## Ti$_4$Mn$_3$Pd (space group P4/mmm)
OFR2 results
N(E) within ~0.2 eV of E$_F$: 0.606 states/eV per atom
spin polarization around the Fermi energy: -54.88 %
largest local magnetic moment (spin contribution): 0.884 μ_B

## ordered Cd$_{0.75}$Hg$_{0.25}$Se (space group Pm), ε$_{biax}$ = -1.2% in the (100) plane
DFT (r2SCAN) results
first-shell Se bond distance (max.): 2.672 angstrom
lattice strain perpendicular to the (100) planes: 1.090 %

## ordered Zn$_{0.375}$Hg$_{0.625}$Se$_{0.5}$Te$_{0.5}$ (space group P3m1), ordered, space group Cm, 50% unlike pairs
hybrid DFT (HSE06) results
calculated band-gap energy: 0.3 eV

## MnGaNO (space group Pca2$_1$)
hybrid DFT (HSE06) results
remark: not the ground state; doubtful
589 nm refractive index: 2.219

## Cu2Sc2SiGeSe8 (space group C2)
SevenNet-0+D3(BJ) (machine-learned potential) results
volume: 25 Å^3/atom

## MoRuIrO6 (space group P-3m1), at 6 GPa
DFT (PBEsol) results
remark: doubtful: the cell isn't fully relaxed
calculated band-gap energy: 0.0 eV

## HfTiO4 (space group Cmmm)
DFT (PBEsol) results
volume: 11 Å^3/atom

## AlB3As4 (space group R3m)
RPA@r2SCAN results
heat of formation: -0.1 eV/atom